Computed values

Cd2V2O7 in C2/m / DFT-r2SCAN / magnetic moment 0.0 μB per atom
AgBSe2 in C2, monoclinic / r²SCAN+rVV10 / magnetic moment 0.0 μB per atom
HfZrCN in R3m, rhombohedral / DFT-r2SCAN / magnetic moment 0.0 μB per atom
SbAsSe3 in Pnma, orthorhombic / HSE06+D3 / magnetic moment 0.0 μB per atom
AuSi in P63/mmc, hexagonal / DFT-r2SCAN / magnetic moment 0.0 μB per atom
Y2PdGe in P21/m, monoclinic / DFT-r2SCAN / magnetic moment 0.0 μB per atom
La2BiTe5 in Amm2, orthorhombic / r²SCAN+rVV10 / magnetic moment 0.0 μB per atom
Hf3SnO8 in P1, triclinic / r²SCAN+rVV10 / magnetic moment 0.0 μB per atom
MgZnS2 in Pmn21, orthorhombic / r²SCAN+rVV10 / magnetic moment 0.0 μB per atom
Tm5Cd3 in P63/mcm, hexagonal / DFT-r2SCAN (remark: 4f moments left out) / magnetic moment 0.0 μB per atom
W2AlB2 in Cmmm, orthorhombic / DFT-r2SCAN / magnetic moment 0.0 μB per atom
Bi2MgTe4 in R-3m / vdW-DF3-opt2 / magnetic moment 0.0 μB per atom
Ho2Fe17C3 in R-3m, rhombohedral / DFT-r2SCAN (remark: 4f moments left out) / magnetic moment 1.9 μB per atom
KTlS3 in Cmc21, orthorhombic / r²SCAN+rVV10 / magnetic moment 0.0 μB per atom
Ba2NdSbO6 in R-3, rhombohedral / DFT-HSE06 (remark: 4f moments left out) / magnetic moment 0.0 μB per atom
NaSrAs in P-62m / DFT-HSE06 / magnetic moment 0.0 μB per atom